IrCo2 (space group P-3m1), +0.8% biaxial strain in the (0001) plane / MACE-MPA-0 (machine-learned potential) / energy relative to the unstrained structure: 2.810 meV per atom / half-trace of the in-plane stress tensor (compression negative): 4.432 GPa
AlZn3ScO6 (space group #160) / PBEsol / electron effective mass: 0.32 m_e
Sc4AsP3S8Se8 (space group #5) / r²SCAN / mean atomic volume: 25.4 Å³ per atom
Sr2NaKCl6 (space group #146), -2.4% (10-10) biaxial strain / r²SCAN / electron effective mass: 0.45 m_e
NaC9H7O7 (space group #2), -0.5% strain applied along the [001] axis / PBEsol / energy relative to the unstrained structure: 0.029 meV per atom / stress along the uniaxial loading direction (positive for tension): -0.176 GPa
Co2NiSi2 (space group P3m1) / PBEsol / near-Fermi-level density of states (DOS, window half-width ≈ 0.2 eV): 0.804 states/eV per atom / spin polarization near EF: -39.90 % / maximum atom-resolved spin moment: 1.536 μ_B
AgSr2LiP2 (space group #187) / r²SCAN / theoretical direct gap Eg,dir: 1.090 eV
InIr7 (space group #225) / PET-MAD-S 1.6 (machine-learned potential) / lowest optical phonon frequency at Γ (imaginary shown as negative): 79.38 cm^-1
RhIrBa2As2F2 (space group #115) / PET-MAD-S 1.6 (machine-learned potential) / bulk modulus B: 68 GPa
Pt7Ag (space group Fm-3m) / BEEF-vdW / formation energy per atom: 0.00 eV atom⁻¹
YRu2Cd3 (space group P6/mmm), at 15 GPa / HSE06 / theoretical bandgap energy: 0.00 eV
PtTiTaSe6 (space group #8), under 1 GPa / r2SCAN+rVV10 / longest Ti–X distance (X = first-shell neighbor): 2.622 Å / change in cell volume: -2.840 %
Hf3ZrNi4Ga2Sb2 (space group C2), -2.4% uniaxial strain along [001] / HSE06 / theoretical bandgap energy: 0.55 eV
Ag3RhBa4 (space group #166) / mBEEF / near-Fermi-level density of states (DOS, window half-width ≈ 0.2 eV): 0.587 states/eV per atom
Ni4RhTa (space group #216), -1% (111) biaxial strain / r²SCAN / unit-cell parameter a: 6.562 Å / mass density: 12.20 g/cm³ / average nearest-neighbour interatomic distance: 2.436 Å / smallest first-neighbour distance of tantalum: 2.705 Å / longest Ta–X distance (X = first-shell neighbor): 2.885 Å / out-of-plane strain ε⊥ for the (111) orientation: 0.833 %
LuScC3N6 (space group Cm) / PBEsol / harmonic mean of the directional hole effective masses: 1.228 m_e / median photon energy of the optical transitions: 6.081 eV
AlErB2O6 (space group #148) / HSE06 / maximum atom-resolved spin moment: 2.952 μ_B
DyMg3 (space group #225) / MACE-MPA-0 (machine-learned potential) (remark: not the ground state) / formation energy per atom: -0.07 eV atom⁻¹
ZnPtHfMg (space group #129) / r2SCAN+SOC (remark: doubtful: it includes the strain energy of another functional's geometry) / energy relative to the F-43m ordering: 45.24 meV per atom
Zn3La2Mg (space group #123) / SCAN+rVV10 / near-Fermi-level density of states (DOS, window half-width ≈ 0.2 eV): 0.763 states/eV per atom
Ni3S (space group #12), under 15 GPa / r²SCAN / near-Fermi-level density of states (DOS, window half-width ≈ 0.2 eV): 0.834 states/eV per atom
VTi3S4Te4 (space group P3m1), on the lattice of VSn3S4Te4 / PBEsol / theoretical bandgap energy: 0.00 eV
Cu2RhTi (space group #139) / PBEsol / near-Fermi-level density of states (DOS, window half-width ≈ 0.2 eV): 0.407 states/eV per atom / average electron speed at the Fermi level: 3.900 10⁵ m/s
Cr3Co (space group Pm-3n) / r²SCAN (remark: doubtful) / mean atomic volume: 11.2 Å³ per atom